DFT results

| Crystal | Symmetry | Case | Functional | Result |
|---|---|---|---|---|
| Sc3AlO6 | R-3 | - | HSE06 | computed minimum direct band gap 6.339 eV |
| AgCu2AsTe4 | I-42m | -1.6% biaxial strain in the (001) plane | r²SCAN | DOS within ~0.2 eV of E_F 0.226 states/eV per atom; energy difference ΔE with respect to the unstrained lattice 2.659 meV atom⁻¹; mean in-plane stress σ_∥ (positive = tensile) -0.926 GPa |
| BaLa2Pt | R3m | on the lattice of BaLa2Co | BEEF-vdW | DOS within ~0.2 eV of E_F 1.413 states/eV per atom; mean Fermi velocity ⟨v_F⟩ 1.922 10⁵ m/s |
| CaRuSi2 | P4/mmm | - | SCAN | formation energy per atom -0.4 eV/atom |